DFT results

- beta-MnB: MS2 (remark: doubtful: it includes the strain energy of another functional's geometry) enthalpy of formation -0.45 eV per atom; vs expt.: formation enthalpy = -75.3 kJ/mol, or -0.39 eV/atom (orthorhombic, 298.15 K)